Simulation summary

Sr-Sn co-doped wurtzite GaN with 12.5% Sr and 12.5% Sn on the cation sites, zero stress, one Ga$_{36}$Sr$_{6}$Sn$_{6}$N$_{48}$ special quasirandom structure (SQS), single-domain / r2SCAN meta-GGA (remark: the same calculation in r2SCAN+rVV10 missed its lab check; the gap is narrow, which makes responses unsure) / piezoelectric strain constant d$_{33}$ 4.0 pm/V / piezoelectric strain constant d$_{31}$ -2.0 pm/V / piezoelectric strain constant d$_{15}$ -4.3 pm/V / d$_{33,f}$ with in-plane substrate clamping, along c 2.61 pm/V
wurtzite-type AlN with scandium substituted on 4.17% of the cation sites, zero stress, one Al$_{46}$Sc$_{2}$N$_{48}$ special quasirandom structure (SQS), single-domain / GGA-PBEsol / piezoelectric strain constant d$_{33}$ 7.1 pm/V / piezoelectric strain constant d$_{31}$ -2.9 pm/V / piezoelectric strain constant d$_{15}$ -3.1 pm/V / d$_{33,f}$ with in-plane substrate clamping, along c 5.11 pm/V
polar orthorhombic (Pca21) Hf0.5Zr0.5O2 with Y on 3.12% of the cation sites, Ga on 3.12% of the cation sites and compensating vacancies on 1.56% of the O sites, stress-free, one quasi-random Hf15Zr15YGaO63 cell, single domain, axis 1 the long one and 3 along the polarization as counted from fluorite / r2SCAN meta-GGA (remark: not checked against measurements) / piezoelectric strain constant d$_{33}$ -1.3 pm/V / piezoelectric strain constant d$_{31}$ -3.5 pm/V / piezoelectric strain constant d$_{32}$ -2.1 pm/V / piezoelectric strain constant d$_{15}$ -3.0 pm/V / piezoelectric strain constant d$_{24}$ 9.3 pm/V / d$_{33,f}$ with in-plane substrate clamping, along c -2.91 pm/V
polar orthorhombic (Pca21) HfO2 with Y on 6.25% of the cation sites, Si on 3.12% of the cation sites and compensating vacancies on 1.56% of the O sites, stress-free, one quasi-random Hf29Y2SiO63 cell, single domain, axis 1 the long one and 3 along the polarization as counted from fluorite / HSE06 hybrid DFT (remark: not checked against measurements) / piezoelectric strain constant d$_{33}$ -1.0 pm/V / piezoelectric strain constant d$_{31}$ -2.7 pm/V / piezoelectric strain constant d$_{32}$ -1.4 pm/V / piezoelectric strain constant d$_{15}$ -1.0 pm/V / piezoelectric strain constant d$_{24}$ 7.2 pm/V / d$_{33,f}$ with in-plane substrate clamping, along c -2.16 pm/V
wurtzite-type GaN with scandium substituted on 25% of the cation sites, zero stress, one Ga$_{36}$Sc$_{12}$N$_{48}$ special quasirandom structure (SQS), single-domain / HSE06 hybrid DFT (remark: the same calculation in r2SCAN+rVV10 missed its lab check) / piezoelectric strain constant d$_{33}$ 8.2 pm/V / piezoelectric strain constant d$_{31}$ -3.3 pm/V / piezoelectric strain constant d$_{15}$ -3.0 pm/V / d$_{33,f}$ with in-plane substrate clamping, along c 5.33 pm/V
vacancy-compensated Mn-doped Pca2₁ ZrO$_{2}$, Mn on 9.38% of cation sites and vacancies on 4.69% of O sites, mechanically free, single Zr$_{29}$Mn$_{3}$O$_{61}$ SQS, monodomain, long axis as 1, polarization as 3, sign of P taken from the fluorite reference / HSE06 hybrid DFT (remark: not checked against measurements; a more distorted form of the stress-free polar phase is lower) / piezoelectric strain constant d$_{33}$ -0.4 pm/V / piezoelectric strain constant d$_{31}$ -0.7 pm/V / piezoelectric strain constant d$_{32}$ -2.2 pm/V / piezoelectric strain constant d$_{15}$ 2.0 pm/V / piezoelectric strain constant d$_{24}$ 11.8 pm/V / d$_{33,f}$ with in-plane substrate clamping, along c -1.28 pm/V
polar orthorhombic (Pca21) HfO2 with N on 9.38% of the anion sites and compensating vacancies on 4.69% of the O sites, stress-free, Hf32O55N6 cell, single domain, axis 1 the long one and 3 along the polarization as counted from fluorite / HSE06 hybrid DFT (remark: not checked against measurements; the polar phase is strongly distorted) / piezoelectric strain constant d$_{33}$ 0.6 pm/V / piezoelectric strain constant d$_{31}$ -2.5 pm/V / piezoelectric strain constant d$_{32}$ -1.5 pm/V / piezoelectric strain constant d$_{15}$ -0.8 pm/V / piezoelectric strain constant d$_{24}$ 7.8 pm/V / d$_{33,f}$ with in-plane substrate clamping, along c -0.48 pm/V
polar orthorhombic (Pca21) HfO2 with Sc on 12.5% of the cation sites and compensating vacancies on 3.12% of the O sites, stress-free, one quasi-random Hf28Sc4O62 cell, single domain, axis 1 the long one and 3 along the polarization as counted from fluorite / HSE06 hybrid DFT (remark: not checked against measurements) / piezoelectric strain constant d$_{33}$ -1.1 pm/V / piezoelectric strain constant d$_{31}$ -2.5 pm/V / piezoelectric strain constant d$_{32}$ -1.3 pm/V / piezoelectric strain constant d$_{15}$ -1.7 pm/V / piezoelectric strain constant d$_{24}$ 6.2 pm/V / d$_{33,f}$ with in-plane substrate clamping, along c -2.15 pm/V
wurtzite AlN with In on 16.7% of the cation sites, with the dopants filling whole columns along c, stress-free, Al40In8N48 cell, single domain / r2SCAN+rVV10 (remark: this method missed its lab check) / piezoelectric strain constant d$_{33}$ 5.4 pm/V / piezoelectric strain constant d$_{31}$ -2.3 pm/V / piezoelectric strain constant d$_{15}$ -3.3 pm/V / d$_{33,f}$ with in-plane substrate clamping, along c 4.00 pm/V
polar orthorhombic (Pca21) Hf0.75Zr0.25O2 with Sc on 6.25% of the cation sites and compensating vacancies on 1.56% of the O sites, stress-free, one quasi-random Hf23Zr7Sc2O63 cell, single domain, axis 1 the long one and 3 along the polarization as counted from fluorite / r2SCAN meta-GGA (remark: not checked against measurements) / piezoelectric strain constant d$_{33}$ -1.4 pm/V / piezoelectric strain constant d$_{31}$ -3.1 pm/V / piezoelectric strain constant d$_{32}$ -2.0 pm/V / piezoelectric strain constant d$_{15}$ -2.9 pm/V / piezoelectric strain constant d$_{24}$ 7.2 pm/V / d$_{33,f}$ with in-plane substrate clamping, along c -2.87 pm/V
polar orthorhombic (Pca21) Hf0.5Zr0.5O2 with In on 12.5% of the cation sites and Nb on 12.5% of the cation sites, stress-free, one quasi-random Hf12Zr12In4Nb4O64 cell, single domain, axis 1 the long one and 3 along the polarization as counted from fluorite / r2SCAN meta-GGA (remark: not checked against measurements) / piezoelectric strain constant d$_{33}$ -2.2 pm/V / piezoelectric strain constant d$_{31}$ -10.0 pm/V / piezoelectric strain constant d$_{32}$ -1.8 pm/V / piezoelectric strain constant d$_{15}$ -6.5 pm/V / piezoelectric strain constant d$_{24}$ 7.9 pm/V / d$_{33,f}$ with in-plane substrate clamping, along c -4.74 pm/V
polar orthorhombic (Pca21) Hf0.5Zr0.5O2 with Ni on 6.25% of the cation sites and compensating vacancies on 3.12% of the O sites, stress-free, one quasi-random Hf15Zr15Ni2O62 cell, single domain, axis 1 the long one and 3 along the polarization as counted from fluorite / GGA-PBEsol (remark: not checked against measurements) / piezoelectric strain constant d$_{33}$ -1.1 pm/V / piezoelectric strain constant d$_{31}$ -1.0 pm/V / piezoelectric strain constant d$_{32}$ -2.4 pm/V / piezoelectric strain constant d$_{15}$ -0.8 pm/V / piezoelectric strain constant d$_{24}$ 9.7 pm/V / d$_{33,f}$ with in-plane substrate clamping, along c -2.29 pm/V
wurtzite Ga0.75Sc0.25N with Al on 33.3% of the cation sites, stress-free, one quasi-random Ga20Al16Sc12N48 cell, single domain / r2SCAN meta-GGA (remark: the same calculation in r2SCAN+rVV10 missed its lab check) / piezoelectric strain constant d$_{33}$ 10.2 pm/V / piezoelectric strain constant d$_{31}$ -4.0 pm/V / piezoelectric strain constant d$_{15}$ -2.8 pm/V / d$_{33,f}$ with in-plane substrate clamping, along c 6.63 pm/V
vacancy-compensated Ni-doped Pca2₁ HfO$_{2}$, Ni on 9.38% of cation sites and vacancies on 4.69% of O sites, mechanically free, single Hf$_{29}$Ni$_{3}$O$_{61}$ SQS, monodomain, long axis as 1, polarization as 3, sign of P taken from the fluorite reference / HSE06 hybrid DFT (remark: not checked against measurements) / piezoelectric strain constant d$_{33}$ -1.2 pm/V / piezoelectric strain constant d$_{31}$ -1.1 pm/V / piezoelectric strain constant d$_{32}$ -1.1 pm/V / piezoelectric strain constant d$_{15}$ 0.1 pm/V / piezoelectric strain constant d$_{24}$ 14.4 pm/V / d$_{33,f}$ with in-plane substrate clamping, along c -1.96 pm/V
Ca-Ti co-doped wurtzite AlN with 8.33% Ca and 8.33% Ti on the cation sites, zero stress, one Al$_{40}$Ca$_{4}$Ti$_{4}$N$_{48}$ special quasirandom structure (SQS), single-domain / r2SCAN+rVV10 (remark: this method missed its lab check) / piezoelectric strain constant d$_{33}$ 8.1 pm/V / piezoelectric strain constant d$_{31}$ -3.1 pm/V / piezoelectric strain constant d$_{15}$ -3.1 pm/V / d$_{33,f}$ with in-plane substrate clamping, along c 5.62 pm/V
wurtzite-type Ga$_{0.75}$Sc$_{0.25}$N with aluminum substituted on 50% of the cation sites, zero stress, one Al$_{24}$Sc$_{12}$Ga$_{12}$N$_{48}$ special quasirandom structure (SQS), single-domain / GGA-PBEsol (remark: the same calculation in r2SCAN+rVV10 missed its lab check) / piezoelectric strain constant d$_{33}$ 14.1 pm/V / piezoelectric strain constant d$_{31}$ -5.4 pm/V / piezoelectric strain constant d$_{15}$ -3.2 pm/V / d$_{33,f}$ with in-plane substrate clamping, along c 8.60 pm/V
vacancy-compensated Zn-doped Pca2₁ Hf$_{0.5}$Zr$_{0.5}$O$_{2}$, Zn on 9.38% of cation sites and vacancies on 4.69% of O sites, mechanically free, single Zr$_{15}$Hf$_{14}$Zn$_{3}$O$_{61}$ SQS, monodomain, long axis as 1, polarization as 3, sign of P taken from the fluorite reference / DFT-LDA (remark: not checked against measurements; linear only in small strains) / piezoelectric strain constant d$_{33}$ -3.1 pm/V / piezoelectric strain constant d$_{31}$ 5.4 pm/V / piezoelectric strain constant d$_{32}$ -4.7 pm/V / piezoelectric strain constant d$_{15}$ 9.9 pm/V / piezoelectric strain constant d$_{24}$ 17.1 pm/V / d$_{33,f}$ with in-plane substrate clamping, along c -3.08 pm/V
polar orthorhombic (Pca21) Hf0.5Zr0.5O2 with Al on 12.5% of the cation sites and Ta on 12.5% of the cation sites, stress-free, one quasi-random Hf12Zr12Al4Ta4O64 cell, single domain, axis 1 the long one and 3 along the polarization as counted from fluorite / DFT-LDA (remark: not checked against measurements; uncertain, as one strain is very soft; functionals disagree widely) / piezoelectric strain constant d$_{33}$ -2.2 pm/V
Y,Nb-codoped polar orthorhombic HfO$_{2}$ (Pca2₁) with 12.5% Y and 12.5% Nb on the cation sites, mechanically free, single Hf$_{24}$Y$_{4}$Nb$_{4}$O$_{64}$ SQS, monodomain, long axis as 1, polarization as 3, sign of P taken from the fluorite reference / r2SCAN meta-GGA (remark: not checked against measurements) / piezoelectric strain constant d$_{33}$ -2.0 pm/V / piezoelectric strain constant d$_{31}$ -6.7 pm/V / piezoelectric strain constant d$_{32}$ -2.0 pm/V / piezoelectric strain constant d$_{15}$ -4.9 pm/V / piezoelectric strain constant d$_{24}$ 8.6 pm/V / d$_{33,f}$ with in-plane substrate clamping, along c -4.23 pm/V
wurtzite Al0.75Sc0.25N with Y on 12.5% of the cation sites, stress-free, one quasi-random Al30Sc12Y6N48 cell, single domain / GGA-PBEsol (remark: the same calculation in r2SCAN+rVV10 missed its lab check) / piezoelectric strain constant d$_{33}$ 31.0 pm/V / piezoelectric strain constant d$_{31}$ -11.5 pm/V / piezoelectric strain constant d$_{15}$ -3.1 pm/V / d$_{33,f}$ with in-plane substrate clamping, along c 15.05 pm/V
wurtzite Al$_{0.75}$Sc$_{0.25}$N:Ge with 6.25% cation-site substitution and 2.08% of cation sites vacant for charge compensation, zero stress, one Al$_{32}$Sc$_{12}$Ge$_{3}$N$_{48}$ special quasirandom structure (SQS), single-domain / GGA-PBEsol (remark: the same calculation in r2SCAN+rVV10 missed its lab check) / piezoelectric strain constant d$_{33}$ 16.3 pm/V / piezoelectric strain constant d$_{31}$ -5.6 pm/V / piezoelectric strain constant d$_{15}$ -3.3 pm/V / d$_{33,f}$ with in-plane substrate clamping, along c 10.39 pm/V
wurtzite GaN carrying Mg on the cation sublattice at 2.08% site occupancy and O on the anion sublattice at 2.08% site occupancy, zero stress, one Ga$_{47}$MgN$_{47}$O special quasirandom structure (SQS), single-domain / DFT-LDA (remark: the same calculation in r2SCAN+rVV10 missed its lab check) / piezoelectric strain constant d$_{33}$ 2.9 pm/V / piezoelectric strain constant d$_{31}$ -1.5 pm/V / piezoelectric strain constant d$_{15}$ -3.5 pm/V / d$_{33,f}$ with in-plane substrate clamping, along c 2.10 pm/V
wurtzite-type Al$_{0.75}$Sc$_{0.25}$N with boron substituted on 8.33% of the cation sites, zero stress, one Al$_{32}$Sc$_{12}$B$_{4}$N$_{48}$ special quasirandom structure (SQS), single-domain / r2SCAN+rVV10 (remark: this method missed its lab check) / piezoelectric strain constant d$_{33}$ 14.6 pm/V / piezoelectric strain constant d$_{31}$ -5.4 pm/V / piezoelectric strain constant d$_{15}$ -2.6 pm/V / d$_{33,f}$ with in-plane substrate clamping, along c 9.18 pm/V
wurtzite Al0.67Sc0.33N with Mg on 8.33% of the cation sites and Ti on 8.33% of the cation sites, stress-free, one quasi-random Al24Sc16Ti4Mg4N48 cell, single domain / HSE06 hybrid DFT (remark: the same calculation in r2SCAN+rVV10 missed its lab check; uncertain, as one strain is very soft; functionals disagree widely) / piezoelectric strain constant d$_{33}$ 55.1 pm/V